Computed values

formula & space group & theory & remark & mixing enthalpy with respect to Pm-3m NiAl and Pm-3m RhAl [meV atom⁻¹] \\
\hline
NiRhAl2 & P4/mmm & LDA (VWN) & doubtful: it includes the strain energy of another functional's geometry & 49.80 \\
Ni3RhAl4 & Im-3m & LDA (VWN) & doubtful: it includes the strain energy of another functional's geometry & 40.10 \\